GGA-PBEsol run on C2NbTaW2 in Pm finished: density of states within about 0.2 eV of the Fermi energy = 0.384 states/eV per atom, Hill shear modulus = 165.6 GPa, VRH Young's modulus = 417.7 GPa, directionally averaged bare plasma frequency = 5.525 eV, directionally averaged resistivity–mean free path product = 10.69 10⁻¹⁶ Ω m², ν (Hill average) = 0.261
GAM run on Fe2Ge2LaSi4Y in Amm2 finished: density of states within about 0.2 eV of the Fermi energy = 0.428 states/eV per atom
LDA run on Sc3CoIn2 in P4/mmm finished: density of states within about 0.2 eV of the Fermi energy = 0.722 states/eV per atom, max. atomic spin moment ms = 0.001 μB
AM05 run on Ge4Si2W3 in C222 finished: density of states within about 0.2 eV of the Fermi energy = 0.200 states/eV per atom
GGA-PBEsol run on Be2Ta in P6/mmm, on the lattice of Be2Zr finished: density of states within about 0.2 eV of the Fermi energy = 0.395 states/eV per atom, mean Fermi speed = 4.914 10⁵ m/s, directionally averaged bare plasma frequency = 4.530 eV, Drude plasma frequency for light polarized in the basal plane = 3.534 eV, intraband plasma energy for polarisation parallel to the c axis = 6.049 eV, directionally averaged resistivity–mean free path product = 12.79 10⁻¹⁶ Ω m²
HSE run on LaSnY2 in P4/mmm finished: density of states within about 0.2 eV of the Fermi energy = 1.086 states/eV per atom
HSE run on RhRuZr2 in Fm-3m finished: density of states within about 0.2 eV of the Fermi energy = 0.582 states/eV per atom, mean Fermi speed = 5.296 10⁵ m/s
r²SCAN run on BLaNRh in P4/nmm finished: density of states within about 0.2 eV of the Fermi energy = 0.201 states/eV per atom
rev-vdW-DF2 run on SrIr3Ga2 in P6/mmm (remark: doubtful) finished: density of states within about 0.2 eV of the Fermi energy = 0.530 states/eV per atom
HSE run on L12 Rh3Ti, under uniaxial strain of +1.5% in the [001] direction finished: density of states within about 0.2 eV of the Fermi energy = 0.600 states/eV per atom, mean Fermi speed = 5.568 10⁵ m/s, E_strain = 2.783 meV per atom, σ (uniaxial, tension positive) = 4.436 GPa
AM05 run on MoPt6Ta in P-6m2 finished: density of states within about 0.2 eV of the Fermi energy = 0.545 states/eV per atom
HSE run on AgPt2SnSr in I-4m2 finished: density of states within about 0.2 eV of the Fermi energy = 0.361 states/eV per atom
vdW-DF-C09 run on Ba2HgAuAs2 in P-6m2 (remark: doubtful: it relaxed to a cell whose proportions differ from the given one's by over 8%) finished: density of states within about 0.2 eV of the Fermi energy = 0.399 states/eV per atom
LDA+SOC run on BLaRh2Ru in P4/mmm finished: density of states within about 0.2 eV of the Fermi energy = 0.783 states/eV per atom
r2SCAN+SOC run on PtSSnTe3 in P3m1 finished: density of states within about 0.2 eV of the Fermi energy = 0.484 states/eV per atom
HSE run on NbPtSi in P63mc finished: density of states within about 0.2 eV of the Fermi energy = 0.509 states/eV per atom